{"compound": "La3Ag2In7", "space_group": "R-3m", "method": "r2SCAN meta-GGA", "⟨V_Bader⟩(La) [Å^3]": 26.2, "⟨V_Bader⟩(Ag) [Å^3]": 22.7, "⟨V_Bader⟩(In) [Å^3]": 25.9}